K$_6$InAs$_3$ (space group P2$_1$/m)
functional: DFT (PBE)
average distance d$_{avg}$ from K to the 11 nearest atoms: 3.728 Å